compound  space group  functional  remark  total energy relative to the CaF₂-type structure [meV per atom]
CaF₂  Pnma, No. 62  DFT-r2SCAN  doubtful: it includes the strain energy of another functional's geometry  34.77
monoclinic ZrO2  P21/c  DFT (LDA)  -  -29.98
HfO2  P42/nmc  MS2  doubtful: it includes the strain energy of another functional's geometry  -33.80
ThO₂  I4₁/amd, No. 141  SevenNet-l3i5 (machine-learned potential)  -  199.1
SrF₂  Pnma, No. 62  DFT-PBE  -  46.87
LaH₂  P4₂/mnm, No. 136  PET-OMat-S (machine-learned potential)  -  244.4
NiSi₂  I4/mmm, No. 139  PW91  doubtful: it includes the strain energy of another functional's geometry  383.4
CeO₂  P4₂/mnm, No. 136  DFT-PBE  -  120.3
CoSi₂  P6/mmm, No. 191  SCAN  doubtful: it includes the strain energy of another functional's geometry  895.0